With r²SCAN, we obtain for chromium impurity diffusion along the Σ7 [-111](321) STGB of FCC gold (remark: this method missed its lab check) an energy of the substitutional Cr above the most stable state of Cr there of 0.00 eV, an energy of the pair of substitutional Cr and a vacancy on Au sites above the most stable state of Cr there of 0.32 eV and an energy of the Cr interstitial or interstitialcy above the most stable state of Cr there of 0.65 eV.